Task: estimate the GGA-PBEsol result for GeC (germanium carbide) (P4̄m2) (remark: doubtful: it relaxed to a cell whose proportions differ from the given one's by over 8%).
Answer: average volume per atom 12.2 Å³ per atom

Task: estimate the PET-OMAD-S (machine-learned potential) result for Cs2TeO3 (P321).
Answer: average volume per atom 26.3 Å³ per atom

Task: estimate the PET-OMAD-S (machine-learned potential) result for orthorhombic SrCuO₂ (+1.12% shear strain between [001] and [100]).
Answer: energy difference ΔE with respect to the unstrained lattice 0.181 meV per atom and shearing stress (τ) 0.363 GPa

Q: What does GGA-PBEsol give for CsRbZnH4 (Cmcm) (remark: without LO-TO splitting)?
A: The highest-frequency Γ mode without LO–TO splitting is 1198 cm⁻¹.

Q: What does HSE give for Cs₂KRbMg₂Cd₂Sb₄ (Fmm2) (+1.2% uniaxial strain along [100])?
A: The calculated band-gap energy is 0.78 eV.

Q: What does GGA-PBEsol give for FeCo2Pt4Ni (P2/m) (-1% biaxial strain in the (100) plane)?
A: The calculated band-gap energy is 0.00 eV.

Q: What does HSE give for TiNb₄C₄ (I4/m) (+1% uniaxial strain along [110])?
A: The D(E) averaged from about 0.2 eV below to about 0.2 eV above EF is 0.362 states/eV per atom.

Task: estimate the GGA-PBEsol result for Cs₂HgPo₂ (C2/m).
Answer: reciprocal of the direction-averaged inverse hole effective mass 0.505 m₀

Task: estimate the HSE03 result for NiPd₂Fe (P4/mmm) (+1% biaxial strain in the (001) plane).
Answer: D(E) averaged from about 0.2 eV below to about 0.2 eV above EF 0.535 states/eV per atom, near-EF spin polarization -60.04 % and highest spin moment of any atom 3.692 μ_B

Task: estimate the PET-OMat-S (machine-learned potential) result for LiLuNiGe (F4̄3m).
Answer: bulk modulus 93 GPa

Task: estimate the rVV10 result for C₂₆H₁₂Cl₄GaSe₁₄ (P2₁/m).
Answer: average volume per atom 16.6 Å³ per atom

Task: estimate the MS-PBEl result for ZrMoS₄ (C2/m).
Answer: D(E) averaged from about 0.2 eV below to about 0.2 eV above EF 0.622 states/eV per atom